Computed values

HSE06 predicts that V_Ga^{0} (site 1 of 3) in orthorhombic Ga5Al2As7 (Imm2) (28-site supercell) (remark: doubtful) has a theoretical max. energy gap near EF of 0.774 eV, a M_tot per cell of 0.250 μB and a maximum local spin moment of 0.181 μB.